SevenNet-l3i5+D3(BJ) (machine-learned potential) gives Cd4HfSiO8 (space group P2/m, monoclinic) a minimum optical phonon frequency ω_min at the Γ point (imaginary modes negative) of -163.2 cm-1.

N12 gives Ba2AuP (space group R3m, rhombohedral) a minimum optical phonon frequency ω_min at the Γ point (imaginary modes negative) of 48.04 cm-1.

PET-OMAD-S (machine-learned potential) predicts that LiCd2ScTe4 (space group I-42m, tetragonal) has a minimum optical phonon frequency ω_min at the Γ point (imaginary modes negative) of 34.63 cm-1.

PET-OMat-S (machine-learned potential) gives Zr4CoNiGe2Si2 (space group Cm) a minimum optical phonon frequency ω_min at the Γ point (imaginary modes negative) of 102.8 cm-1.

PET-MAD-S 1.6 (machine-learned potential) gives AuLi8 (space group I4/mmm, tetragonal) a minimum optical phonon frequency ω_min at the Γ point (imaginary modes negative) of 108.1 cm-1.

PET-OMat-S (machine-learned potential) gives NaLi2WO4 (space group I-42m, tetragonal) a minimum optical phonon frequency ω_min at the Γ point (imaginary modes negative) of 174.3 cm-1.

PBEsol predicts that CsMgZn3As3 (space group Pmm2) has a minimum optical phonon frequency ω_min at the Γ point (imaginary modes negative) of -31.07 cm-1, an onset energy of strong light absorption (abs. coeff. 10/μm) of 1.927 eV, an optical reflectivity at a wavelength of 589 nm of 40.99 %, a real part of the complex refractive index at 589 nm of 4.435, an Im(ñ) at 589 nm of 0.725 and a real part of the complex refractive index at 193 nm of 0.894.

HSE03 predicts that Au5Cu3 (space group I4mm) has a minimum optical phonon frequency ω_min at the Γ point (imaginary modes negative) of 54.85 cm-1.

r2SCAN gives Ti6NiBi2 (space group P-62m, hexagonal) a minimum optical phonon frequency ω_min at the Γ point (imaginary modes negative) of 81.75 cm-1.

MACE-MPA-0 (machine-learned potential) gives Ni2CuAl3 (space group P3m1, trigonal) a minimum optical phonon frequency ω_min at the Γ point (imaginary modes negative) of 64.29 cm-1.

PET-OMat-S (machine-learned potential) predicts that VFeCoSi (space group P4222) has a minimum optical phonon frequency ω_min at the Γ point (imaginary modes negative) of 146.7 cm-1.

PET-OMat-S+D3(BJ) (machine-learned potential) predicts that K2LaSbTe3S (space group Pm, monoclinic) has a minimum optical phonon frequency ω_min at the Γ point (imaginary modes negative) of 38.81 cm-1.